Calculated properties

Crystal, Symmetry, Theory, Remark, ΔH_f [eV/atom]
WPtS2Se2, Imm2, MACE-MPA-0 (machine-learned potential), -, -0.37
MgSiN2, "P3m1, #156", SCAN, doubtful: it includes the strain energy of another functional's geometry, -0.98
ordered TaW1.5Mo0.5N3, "Amm2, #38", DFT-PBE, -, -0.47
Al2ScLuO6, "P2_1/c, #14", MACE-MPA-0 (machine-learned potential), -, -3.26
ordered VW0.5Mo0.5Se4, "P-6m2, #187", rev-vdW-DF2, -, -0.67
Pd2PSb2I, "P2_1, #4", DFT-PBEsol, -, -0.28
Co5Mg3O8, "P3m1, #156", DFT-PBEsol, not the ground state, -1.39
BaSrRu2O6, P4/mmm, DFT-PBE, -, -1.78
Mo3SiO4, "Imm2, #44", DFT-PBEsol, -, -1.07
L12 Rh3Ti, -, LAK, -, -0.62
MnCoNi, I4mm, MACE-MPA-0 (machine-learned potential), -, 0.02
Ge3Sn, P3m1, r2SCAN+rVV10, -, 0.07